Simulation summary

Within PBEsol, the (10$\bar{1}$0) surface plane of Mn$_{3}$Rh$_{2}$Pt (space group P$\bar{3}$m1) (film 3.7 angstroms in thickness) is found to have a surface energy γ of 2.37 J/m^2. Within PET-OMat-S (machine-learned potential), VAu (space group P2$_{1}$/m) is found to have an average volume per atom of 15.8 Å^3/atom. A slab model of the (110) surface of CrMnAl$_{2}$ (thickness ≈ 10 Å, Ga substituted for the outermost Al) was studied in PBEsol (remark: doubtful), where its magnetic moment per atom equals 0.00 μB per atom. Within r²SCAN+SOC, Al incorporated on the Sn sublattice ($\mathrm{Al_{Sn}}$) (site 1 of 3) in Ba$_{2}$Ir$_{3}$AgSn$_{4}$ (space group C222) (substituted fraction x = 1/12) is found to have a mean density of states in a window of roughly ±0.4 eV centred on E$_{F}$ of 0.656 states/eV per atom. Within PET-OMat-S (machine-learned potential), a nanosheet of Sb$_{2}$STe$_{2}$ (space group R$\bar{3}$m) (1 ML) (remark: doubtful: it includes the strain energy of another functional's geometry) is found to have a ΔH$_{f}$ of -0.16 eV/atom. Within HSE06, the (100) surface plane of Cs$_{2}$HfCl$_{4}$Br$_{2}$ (space group C2/m) (film 19.1 angstroms in thickness) is found to have an electron affinity χ of 1.90 eV. Within N12, Ge incorporated on the As sublattice ($\mathrm{Ge_{As}}$) in KNa$_{2}$AsI$_{6}$ (space group R3) (substituted fraction x = 1/4) is found to have a net spin magnetisation per cell of 1.005 μ_B and a largest atomic spin magnetic moment of 0.147 μ_B. FeCoPt4Ni3 (space group Cm) was studied in BEEF-vdW (remark: doubtful: it includes the strain energy of another functional's geometry), where its ΔH$_{f}$ equals -0.09 eV/atom. Within HSE06, Al substituting for Mo in A15 Mo3Si (space group Pm-3n) (1 in 24) is found to have a mean density of states in a window of roughly ±0.4 eV centred on E$_{F}$ of 0.381 states/eV per atom. Within HSE06, the (10$\bar{1}$0) surface plane of TiCoGe (space group P6$_{3}$mc) (film 6.9 angstroms in thickness) is found to have a computed band gap E$_{g}$ of 0.00 eV. Within PBEsol+SOC, the (001) surface plane of ScMnGe (space group P4/nmm) (film 6.7 angstroms in thickness) is found to have a magnetic moment per atom of 0.67 μB per atom. CuHg$_{2}$GaSe$_{4}$ (space group I$\bar{4}$) was studied in r²SCAN+rVV10, where its computed gap between the highest occupied and lowest unoccupied levels equals 0.000 eV. Within rev-vdW-DF2, Sn2SiGeO6 (space group C2/m) (remark: doubtful: the cell and its end members may not have kept one structure) is found to have a mixing energy relative to SnGeO$_{3}$ and SnSiO$_{3}$ in the Cmcm structure of 10.18 meV/atom. Cr substituting for V in CaV2O6 (space group C2/m) (16.7% Cr) was studied in TASK, where its net spin magnetisation per cell equals 1 μ_B and its largest atomic spin magnetic moment equals 1.151 μ_B. A neutral Al vacancy ($\mathrm{V_{Al}}$) (site 6 of 9) in PtNiAl$_{3}$ (space group P3m1) (45-site supercell, all Δμ = 0 relative to the elemental phases) was studied in SCAN+rVV10 (remark: doubtful: it includes the strain energy of another functional's geometry), where its formation energy E$_{f}$ equals 3.24 eV. Within HSE06, W$_{9}$Sn$_{2}$Pt$_{16}$ (space group C2/m) (middle dopant pair) is found to have a mean density of states in a window of roughly ±0.4 eV centred on E$_{F}$ of 0.474 states/eV per atom.